DFT results

Pb2OsO5 [Immm]
functional: r2SCAN meta-GGA
Pb 6s projected DOS at the Fermi level (states/eV per Pb atom): 0.065
Pb 6p projected DOS at the Fermi level (states/eV per Pb atom): 0.11
Os 5d projected DOS at the Fermi level (states/eV per Os atom): 1.33
O 2p projected DOS at the Fermi level (states/eV per O atom): 0.26

Ca2ScIrO6 [P2_1/c]
functional: r2SCAN meta-GGA
Ca 3d projected DOS at the Fermi level (states/eV per Ca atom): 0.038
Sc 3d projected DOS at the Fermi level (states/eV per Sc atom): 0.087
Ir 5d projected DOS at the Fermi level (states/eV per Ir atom): 1.76
O 2p projected DOS at the Fermi level (states/eV per O atom): 0.20

La6PTe5 [C2/m]
functional: r2SCAN+rVV10
La 5d projected DOS at the Fermi level (states/eV per La atom): 0.82
La 4f projected DOS at the Fermi level (states/eV per La atom): 0.14
P 3p projected DOS at the Fermi level (states/eV per P atom): 0.036
Te 5s projected DOS at the Fermi level (states/eV per Te atom): 0.003
Te 5p projected DOS at the Fermi level (states/eV per Te atom): 0.061

Ta2NbIr3 [Imma]
functional: r2SCAN meta-GGA
Ta 5d projected DOS at the Fermi level (states/eV per Ta atom): 0.96
Nb 4d projected DOS at the Fermi level (states/eV per Nb atom): 0.64
Ir 5d projected DOS at the Fermi level (states/eV per Ir atom): 0.35

Cr3RuRh4 [I4/mmm]
functional: r2SCAN meta-GGA
Cr 3d projected DOS at the Fermi level (states/eV per Cr atom): 0.71
Ru 4d projected DOS at the Fermi level (states/eV per Ru atom): 0.65
Rh 4d projected DOS at the Fermi level (states/eV per Rh atom): 0.56

ScMnPd2 [Fm-3m]
functional: r2SCAN meta-GGA
Sc 3d projected DOS at the Fermi level (states/eV per Sc atom): 0.67
Mn 3d projected DOS at the Fermi level (states/eV per Mn atom): 0.23
Pd 4d projected DOS at the Fermi level (states/eV per Pd atom): 0.19

In5Se6 [C2/m]
functional: r2SCAN+rVV10
In 5s projected DOS at the Fermi level (states/eV per In atom): 0.19
In 5p projected DOS at the Fermi level (states/eV per In atom): 0.069
Se 4p projected DOS at the Fermi level (states/eV per Se atom): 0.14

ZrIr [Cmcm]
functional: r2SCAN meta-GGA
Zr 4d projected DOS at the Fermi level (states/eV per Zr atom): 0.71
Ir 5d projected DOS at the Fermi level (states/eV per Ir atom): 0.28

ZrRhIrSn [I-4m2]
functional: r2SCAN meta-GGA
Zr 4d projected DOS at the Fermi level (states/eV per Zr atom): 0.18
Rh 4d projected DOS at the Fermi level (states/eV per Rh atom): 0.23
Ir 5d projected DOS at the Fermi level (states/eV per Ir atom): 0.19
Sn 5s projected DOS at the Fermi level (states/eV per Sn atom): 0.004
Sn 5p projected DOS at the Fermi level (states/eV per Sn atom): 0.10

NaPdH2 [P4/mmm]
functional: r2SCAN meta-GGA
Pd 4d projected DOS at the Fermi level (states/eV per Pd atom): 0.19
H 1s projected DOS at the Fermi level (states/eV per H atom): 0.078

LaAg6Zn2 [P4/mmm]
functional: r2SCAN meta-GGA
La 5d projected DOS at the Fermi level (states/eV per La atom): 1.34
La 4f projected DOS at the Fermi level (states/eV per La atom): 0.11
Ag 4d projected DOS at the Fermi level (states/eV per Ag atom): 0.043
Zn 3d projected DOS at the Fermi level (states/eV per Zn atom): 0.013

Ba3PdIn2 [C2/c]
functional: r2SCAN meta-GGA
Ba 5d projected DOS at the Fermi level (states/eV per Ba atom): 0.57
Pd 4d projected DOS at the Fermi level (states/eV per Pd atom): 0.14
In 5s projected DOS at the Fermi level (states/eV per In atom): 0.023
In 5p projected DOS at the Fermi level (states/eV per In atom): 0.81

Pd5Ag4Zn [P4/mmm]
functional: r2SCAN meta-GGA
Pd 4d projected DOS at the Fermi level (states/eV per Pd atom): 0.33
Ag 4d projected DOS at the Fermi level (states/eV per Ag atom): 0.063
Zn 3d projected DOS at the Fermi level (states/eV per Zn atom): 0.007

NbWIr2 [P4/mmm]
functional: r2SCAN meta-GGA
Nb 4d projected DOS at the Fermi level (states/eV per Nb atom): 0.63
W 5d projected DOS at the Fermi level (states/eV per W atom): 0.87
Ir 5d projected DOS at the Fermi level (states/eV per Ir atom): 0.39

TiVAl2 [P4/mmm]
functional: r2SCAN meta-GGA
Ti 3d projected DOS at the Fermi level (states/eV per Ti atom): 0.88
V 3d projected DOS at the Fermi level (states/eV per V atom): 0.61
Al 3p projected DOS at the Fermi level (states/eV per Al atom): 0.15

Mg6Pt [Cmcm]
functional: r2SCAN meta-GGA
Pt 5d projected DOS at the Fermi level (states/eV per Pt atom): 0.13

URuSn [P-62m]
functional: r2SCAN meta-GGA
U 6d projected DOS at the Fermi level (states/eV per U atom): 0.20
U 5f projected DOS at the Fermi level (states/eV per U atom): 1.02
Ru 4d projected DOS at the Fermi level (states/eV per Ru atom): 0.24
Sn 5s projected DOS at the Fermi level (states/eV per Sn atom): 0.009
Sn 5p projected DOS at the Fermi level (states/eV per Sn atom): 0.13

HoIrSi3 [I4mm]
functional: r2SCAN meta-GGA
Ho 5d projected DOS at the Fermi level (states/eV per Ho atom): 0.22
Ir 5d projected DOS at the Fermi level (states/eV per Ir atom): 0.22
Si 3p projected DOS at the Fermi level (states/eV per Si atom): 0.18

CaMg9Pt2 [I4_1/amd]
functional: r2SCAN meta-GGA
Ca 3d projected DOS at the Fermi level (states/eV per Ca atom): 0.91
Pt 5d projected DOS at the Fermi level (states/eV per Pt atom): 0.22

YFe4Ga [F-43m]
functional: r2SCAN meta-GGA
Y 4d projected DOS at the Fermi level (states/eV per Y atom): 0.42
Fe 3d projected DOS at the Fermi level (states/eV per Fe atom): 0.67
Ga 4s projected DOS at the Fermi level (states/eV per Ga atom): 0.024
Ga 4p projected DOS at the Fermi level (states/eV per Ga atom): 0.44

Sc2AgGa2 [P4/mbm]
functional: r2SCAN meta-GGA
Sc 3d projected DOS at the Fermi level (states/eV per Sc atom): 0.98
Ag 4d projected DOS at the Fermi level (states/eV per Ag atom): 0.089
Ga 4s projected DOS at the Fermi level (states/eV per Ga atom): 0.029
Ga 4p projected DOS at the Fermi level (states/eV per Ga atom): 0.31

NiRhZnIn [F-43m]
functional: r2SCAN meta-GGA
Ni 3d projected DOS at the Fermi level (states/eV per Ni atom): 0.72
Rh 4d projected DOS at the Fermi level (states/eV per Rh atom): 0.65
Zn 3d projected DOS at the Fermi level (states/eV per Zn atom): 0.009
In 5s projected DOS at the Fermi level (states/eV per In atom): 0.034
In 5p projected DOS at the Fermi level (states/eV per In atom): 0.39

SrGa5 [I4/mmm]
functional: r2SCAN meta-GGA
Sr 4d projected DOS at the Fermi level (states/eV per Sr atom): 0.29
Ga 4s projected DOS at the Fermi level (states/eV per Ga atom): 0.050
Ga 4p projected DOS at the Fermi level (states/eV per Ga atom): 0.20

La4RhPt [P2_1/m]
functional: r2SCAN meta-GGA
La 5d projected DOS at the Fermi level (states/eV per La atom): 1.08
La 4f projected DOS at the Fermi level (states/eV per La atom): 0.11
Rh 4d projected DOS at the Fermi level (states/eV per Rh atom): 0.25
Pt 5d projected DOS at the Fermi level (states/eV per Pt atom): 0.14